Ga4Al3N5As2 in No. 8 by r2SCAN → density of states within about 0.4 eV of the Fermi energy 0.061 states/eV per atom
HfMoSn2S8 in No. 12, at 0.5 GPa by HSE03 → density of states within about 0.4 eV of the Fermi energy 0.329 states/eV per atom
Co4NiPtGa6 in No. 139, at 5 GPa by HISS → density of states within about 0.4 eV of the Fermi energy 0.174 states/eV per atom
In4PAs3 in No. 12 by r2SCAN+SOC → density of states within about 0.4 eV of the Fermi energy 0.459 states/eV per atom
InCoCu2Sn8 in No. 139 by r2SCAN → density of states within about 0.4 eV of the Fermi energy 0.513 states/eV per atom
As5P3 in No. 156 by r2SCAN → density of states within about 0.4 eV of the Fermi energy 0.124 states/eV per atom
SrCaSb4 in No. 2, +0.5% biaxial strain in the (001) plane by r2SCAN+rVV10 (remark: doubtful) → density of states within about 0.4 eV of the Fermi energy 0.253 states/eV per atom
Fe4Al3GaGe4 in No. 107 by LDA → density of states within about 0.4 eV of the Fermi energy 0.620 states/eV per atom
Co4HfGa3 in No. 229 by HSE12 → density of states within about 0.4 eV of the Fermi energy 0.245 states/eV per atom, near-E_F spin polarization 5.35 %, maximum spin magnetic moment on a single atom 1.700 μB
CaMo2O5 in No. 11, +3% biaxial strain in the (100) plane, other dimensions held by r2SCAN → density of states within about 0.4 eV of the Fermi energy 0.434 states/eV per atom, energy difference ΔE with respect to the unstrained lattice 21.41 meV/atom, direction-averaged in-plane stress σ_ip (positive for tension) 7.953 GPa
Sm2Rh6BC in Fm-3m by PBEsol+SOC → density of states within about 0.4 eV of the Fermi energy 1.779 states/eV per atom, maximum spin magnetic moment on a single atom 5.137 μB, magnitude of the largest atomic orbital magnetic moment 2.159 μB, mixing energy relative to SmRh3C and SmRh3B in the Pm-3m structure -9.075 meV/atom
BaSr3Ni4Si4 in I4mm, at 2 GPa by r2SCAN → density of states within about 0.4 eV of the Fermi energy 0.634 states/eV per atom
HfTaPdSb3 in I212121 by r2SCAN → density of states within about 0.4 eV of the Fermi energy 0.530 states/eV per atom, largest normal-mode wavenumber at the simulation cell's Brillouin-zone center 198.8 cm-1
LaNi2AsN in No. 63 by SOGGA11 (remark: doubtful: the cell isn't fully relaxed) → density of states within about 0.4 eV of the Fermi energy 0.733 states/eV per atom
WAl5 in No. 182 by r2SCAN → density of states within about 0.4 eV of the Fermi energy 0.173 states/eV per atom
MgMn2O3 in No. 71, on the lattice of MgCu2O3 by r2SCAN+rVV10 → density of states within about 0.4 eV of the Fermi energy 0.101 states/eV per atom, near-E_F spin polarization 35.85 %, maximum spin magnetic moment on a single atom 4.205 μB
Sc6AlGaSi4 in No. 12, -0.8% biaxial strain in the (001) plane by vdW-DF2 → density of states within about 0.4 eV of the Fermi energy 0.604 states/eV per atom, energy difference ΔE with respect to the unstrained lattice 1.795 meV/atom, direction-averaged in-plane stress σ_ip (positive for tension) -1.715 GPa
ReWCr10 in No. 12 by r2SCAN (remark: doubtful: two programs disagree under PBEsol) → density of states within about 0.4 eV of the Fermi energy 0.372 states/eV per atom
Ti2TaAlC2 in No. 156 by r2SCAN → density of states within about 0.4 eV of the Fermi energy 0.313 states/eV per atom
ZnWSe4 in No. 15, at 3 GPa by SOGGA → density of states within about 0.4 eV of the Fermi energy 0.363 states/eV per atom
La2ScRhZn2 in No. 139 by HSE06 → density of states within about 0.4 eV of the Fermi energy 0.703 states/eV per atom, largest normal-mode wavenumber at the simulation cell's Brillouin-zone center 185.3 cm-1
Al3N2As in No. 156 by rev-vdW-DF2 → density of states within about 0.4 eV of the Fermi energy 0.181 states/eV per atom
CdSnBi2 in No. 122 by SCAN → density of states within about 0.4 eV of the Fermi energy 0.176 states/eV per atom
Ti4Si3GeS4 in No. 121 by HSE06 → density of states within about 0.4 eV of the Fermi energy 0.178 states/eV per atom
Rh3PdPt2O6 in C2/m by mBEEF → density of states within about 0.4 eV of the Fermi energy 0.146 states/eV per atom
MgHg3Se4 in Pm-3m by PBEsol → density of states within about 0.4 eV of the Fermi energy 0.352 states/eV per atom, largest normal-mode wavenumber at the simulation cell's Brillouin-zone center 169.0 cm-1
Ba4ZnCd in No. 65 by vdW-DF3-opt1 → density of states within about 0.4 eV of the Fermi energy 1.013 states/eV per atom
Rh3AuZn2 in No. 123 by SOGGA → density of states within about 0.4 eV of the Fermi energy 1.089 states/eV per atom
Ga7AlN5As3 in No. 156 by LDA → density of states within about 0.4 eV of the Fermi energy 0.100 states/eV per atom
TiZrSnS2Se4 in Cm by rVV10 → density of states within about 0.4 eV of the Fermi energy 0.222 states/eV per atom, largest normal-mode wavenumber at the simulation cell's Brillouin-zone center 308.7 cm-1
Y6Co4NiPd in I4/mmm by r2SCAN → density of states within about 0.4 eV of the Fermi energy 0.455 states/eV per atom, near-E_F spin polarization 21.53 %, maximum spin magnetic moment on a single atom 1.358 μB
Ti3SiN2 in P63/mmc, on the lattice of Ti3GeN2 by rev-vdW-DF2 → density of states within about 0.4 eV of the Fermi energy 0.430 states/eV per atom